Computed values

Crystal & Space group & Case & Method & Remark & Result & expt. \\
\hline
MgMnVF$_6$ & P4$_2$nm & - & r²SCAN with spin–orbit coupling & - & m$_{orb}$(Mn) for M ∥ c 0.002 μB; μ$_{orb}$ of Mn (spins ∥ a) 0.002 μB & - \\
SrPt$_2$CuSi$_2$ & P-3m1 & - & r²SCAN & - & visible light transmittance of a 10 nm film 39 % & - \\
Lu$_5$Ru$_2$O$_{12}$ (001) surface & C2/m & top layer a half-occupied layer of Ru, then 2 O, from the bulk band edges & HSE & - & surface ionization potential 7.14 eV & - \\
RbOsO4 & #88 & - & r²SCAN & - & EFG V$_{zz}$ (Os) -14.0 ×10²¹ V/m²; EFG asymmetry (Os) 0.00 & - \\
CaIrTeO6 & P-31c & - & r²SCAN & - & unsigned quadrupole coupling constant (QCC) of Ir 582 MHz; highest pure quadrupole resonance frequency of iridium 292 MHz & - \\
ZrCl$_3$ & P6$_3$/mcm & - & revPBE & it relaxed far from the starting structure & E$_{form}$ -1.76 eV atom⁻¹ & ZrCl3 (phase not stated): formation enthalpy = -171 kcal/mol (298 K) \\
Ba$_5$Nb$_2$O$_{10}$ & Cmc2$_1$ & p-type conduction & HSE06 with spin–orbit coupling & The holes are so heavy that they may hop rather than move in bands, which the calculation assumes & thermopower at 900 K for a doping level of 1e+18 cm⁻³ 885 uV/K; thermopower at 900 K for a doping level of 1e+19 cm⁻³ 686 uV/K; thermopower at 900 K for a doping level of 1e+20 cm⁻³ 488 uV/K; thermopower at 900 K for a doping level of 1e+21 cm⁻³ 290 uV/K & - \\
TbBiBr$_6$ & C2 & - & HSE & 4f levels left out & bandgap calculated with spin–orbit coupling (SOC) 3.25 eV; calculated spin-orbit-corrected direct band-gap energy 3.32 eV & - \\
P-4m2 Si3Ge(112) [diamond structure (110)] on F-43m ZnS(110) & - & - & r²SCAN+rVV10 & not checked against measurements & conduction band step from the substrate to the film -0.54 eV & - \\
Y$_5$Ga$_3$ & P6$_3$/mcm & - & r²SCAN & - & EFG V$_{zz}$ (Ga) 7.04 ×10²¹ V/m²; EFG asymmetry (Ga) 0.20; unsigned quadrupole coupling constant (QCC) of Ga 29.1 MHz; highest pure quadrupole resonance frequency of gallium 14.7 MHz & - \\
Sr$_2$Rh$_3$IrGe$_4$ & P-4m2 & - & r²SCAN & - & EFG V$_{zz}$ (Ir) 3.77 ×10²¹ V/m²; EFG asymmetry (Ir) 0.00 & - \\
CrNi9Zn2 & P4/mmm & - & r²SCAN with spin–orbit coupling & - & magnetocrystalline anisotropy coefficient -0.094 MJ/m³; E$_{MAE}$ -0.015 meV per magnetic atom & - \\